Simulation summary

formula  symmetry  case  theory  result  measured
HfTiO₄  I4₁/a, no. 88  -  r2SCAN  static dielectric constant κ 28.1  HfTiO4 (phase not stated): static permittivity = 34.6 (ceramic, furnace-cooled (low) form)
Cr4Al  R-3m  -  r2SCAN  ΔHf -0.11 eV per atom  -
VO2F  P21/c  -  r2SCAN  volume 14.0 A^3/atom  -
Sr₄Pt₆O₁₉  I23, no. 197  wavelength: 633, thickness: 10  PBEsol  mean absorption cross section per unit volume of a small sphere in water at wavelengths from 400 to 700 nm 5.4 μm² per μm³; mean absorption cross section per unit volume of a small sphere in water at wavelengths from 700 to 1350 nm 8.4 μm² per μm³; imaginary part of the interband dielectric function averaged over 800–2500 nm 4.8  -